Calculated properties

Compound, Space group, System, Method, Remark, Result
ordered Ba2NBr0.5I0.5, R-3m, lattice parameters set to Sr4N2BrI values, DFT (r2SCAN), -, "mean nearest-neighbor separation 2.841 Å; ⟨d_NN⟩ (Ba site, 3-fold coordination) 2.685 Å"
Ti2Te, P6_3/mmc, -, TM, -, average volume per atom 20 Å3/atom
Co4Rh5Zn, P4/mmm, -, DFT-PBEsol, -, average volume per atom 12 Å3/atom
C8H10N2, P2_1/c, under 8 GPa pressure, rVV10, doubtful, conduction-band effective mass 1.34 m_e
La3O8, P-62m, -, hybrid DFT (HSE06), doubtful: this method may have relaxed the cell to another structure than the given one, mean density of states in a window of roughly ±0.4 eV centred on E_F 0.386 states/eV per atom
Ni2CoGe, F-43m, -, SevenNet-0 (machine-learned potential), without LO-TO splitting, highest-frequency Γ mode without LO–TO splitting 210 cm⁻¹
C6H12N2S4, P-1, under 1 GPa pressure, DFT (LDA), -, average volume per atom 9 Å3/atom
Ga3Cd2, R-3m, -, MACE-MPA-0 (machine-learned potential), -, C11 53.25 GPa; C12 46.34 GPa; C13 36.02 GPa; C33 34.62 GPa; C44 0.00 GPa
5H-BaCrO3, -, -, DFT-PBEsol, not the ground state; without LO-TO splitting, highest-frequency Γ mode without LO–TO splitting 663 cm⁻¹
WTiSi2C4, P3m1, "P3m1 ordering, 30% unlike pairs", rSCAN, "doubtful: the average over energy may be far from the value at the Fermi level itself, and can even change the other way", mean density of states in a window of roughly ±0.4 eV centred on E_F 0.305 states/eV per atom
Cd3Zn5Se4Te4, R3m, -, DFT (r2SCAN), -, conduction-band effective mass 0.10 m_e
TiNbPd8, P4/m, under 6 GPa pressure, DFT (r2SCAN), -, mean density of states in a window of roughly ±0.2 eV centred on E_F 0.820 states/eV per atom